Calculated properties

HSE predicts that Al$_3$N$_2$P (space group No. 44) (under biaxial strain of -0.8% in the (001) plane) has a calculated minimum vertical band gap of 0.381 eV.
GGA-PBEsol predicts that Ba$_2$As$_2$O$_7$ (barium pyroarsenate) (space group No. 74) has a calculated minimum vertical band gap of 0.744 eV.
HSE gives Li$_3$NbSe$_2$Te$_2$ (space group No. 35) a calculated minimum vertical band gap of 2.827 eV, a directionally averaged hole effective mass (harmonic mean) of 1.168 m_e, a modulus of rigidity (Hill average) of 5.24 GPa, an aggregate Young's modulus Y (VRH) of 13.23 GPa, a Poisson's ratio (Voigt–Reuss–Hill average) of 0.262 and a longitudinal sound speed in the polycrystalline material of 2.237 km/s.
DSH predicts that SiS$_2$ (silicon disulfide) (space group No. 33) has a calculated minimum vertical band gap of 4.996 eV.
HSE gives BaPbF$_6$ (barium hexafluoroplumbate) (space group No. 148) a calculated minimum vertical band gap of 5.494 eV.
M06-SX predicts that Sr2Bi2O7 (space group Imma) (-0.8% uniaxial strain along [001]) has a calculated minimum vertical band gap of 2.382 eV.
r²SCAN+D4 gives LiAgGa$_2$Te$_4$ (space group No. 82) (+3.6% strain along [110], no Poisson relaxation) a calculated minimum vertical band gap of 1.401 eV.
optB86b-vdW predicts that Lu$_2$HfO$_5$ (space group No. 63) has a calculated minimum vertical band gap of 4.162 eV.
CAM-B3LYP gives Cs$_2$K$_2$Cd$_4$AsP$_3$ (space group No. 8) a calculated minimum vertical band gap of 3.075 eV.
DD-r²SCANH predicts that Sc2In2AlN5 (space group R3m) has a calculated minimum vertical band gap of 3.607 eV.
rVV10 predicts that Re$_2$MoS$_5$Se (space group No. 8) has a calculated minimum vertical band gap of 0.499 eV.
GGA-PBEsol gives KGaTe2 (space group I-42d) a calculated minimum vertical band gap of 1.328 eV.
MS2 gives Rb$_2$AuCl (space group No. 63) a calculated minimum vertical band gap of 0.570 eV.
HSE gives Cd$_3$MgS$_2$Te$_2$ (space group No. 156) (at a pressure of 6 GPa) a calculated minimum vertical band gap of 1.049 eV.
HSE gives MgAg$_2$SiS$_4$ (space group No. 121) a calculated minimum vertical band gap of 2.729 eV.
HSE predicts that Ti$_3$Si$_4$C$_7$ (space group No. 160) has a calculated minimum vertical band gap of 1.978 eV, a directionally averaged hole effective mass (harmonic mean) of 0.724 m_e, a modulus of rigidity (Hill average) of 80.71 GPa, an aggregate Young's modulus Y (VRH) of 213.8 GPa, an elastic stiffness coefficient c$_{11}$ of 388.6 GPa and an elastic stiffness coefficient c$_{12}$ of 117.1 GPa.
HSE predicts that RbMgAgTe$_2$ (space group No. 119) has a calculated minimum vertical band gap of 2.366 eV.
M05 predicts that Al6PAs2Sb3 (space group P3m1) (+1.5% biaxial strain in the (0001) plane) has a calculated minimum vertical band gap of 1.494 eV.
HSE predicts that Li2InGaS4 (space group I-4) has a calculated minimum vertical band gap of 3.690 eV and a directionally averaged hole effective mass (harmonic mean) of 0.685 m_e.
RS-DDH predicts that Y$_2$Ga$_2$AlN$_5$ (space group No. 166) (at the lattice parameters of Y$_2$Sc$_2$AlN$_5$) has a calculated minimum vertical band gap of 2.405 eV.
HSE predicts that Cu2ScGaSe4 (space group I-42m) has a calculated minimum vertical band gap of 1.977 eV and a directionally averaged hole effective mass (harmonic mean) of 0.761 m_e.
GGA-PBEsol gives Al2BPAs2 (space group P3m1) (at 9 GPa) a calculated minimum vertical band gap of 0.485 eV.
mTASK gives Al$_3$NP$_2$ (space group No. 115) (+3% strain along [001], no Poisson relaxation) a calculated minimum vertical band gap of 1.290 eV.
LDA predicts that InGa$_7$Se$_6$S$_2$ (space group No. 156) (+2% strain along [11$\bar{2}$0], no Poisson relaxation) has a calculated minimum vertical band gap of 0.522 eV.